Simulation summary

- gaseous Co(NO), name: nitrosylcobalt: ωB97M-V//ωB97X-D3(BJ) (remark: not checked against measurements; a ground state's spin is unsure; spin-contaminated; lacks the spin-orbit correction) vertical electron affinity 1.20 eV